- Mo in Im3̄m, Cu_Mo + O_i defect complex, supercell of 108 sites, d_pair = 1.96 Å, no host neighbors in common, CN(O–Mo) = 5: r2SCAN (remark: not checked against measurements; the interaction reaches far, so further shells and periodic images may matter) binding energy (positive if they attract) 1.046 eV
- NiSi in Pnma, germanium–oxygen pair, where germanium replaces silicon and oxygen is displaced from the center of a vacant nickel site,, MnP-type, 96-site supercell, pair separation 2.95 Å, lattice-site separation 2.26 Å, no common host neighbors, O coordinated by 3 Si: r2SCAN (remark: not checked against measurements; may include binding to the vacancy beside O) binding energy (positive if they attract) 0.277 eV
- Ru in P6₃/mmc, interstitial B paired with interstitial N, 96-site supercell, B–N distance 2.49 Å, 3 shared host neighbors, B coordinated by 6 Ru and N by 6 Ru: PBEsol on rescaled r²SCAN geometries (remark: not checked against measurements; may not be converged with the cell's size) binding energy (positive if they attract) -0.299 eV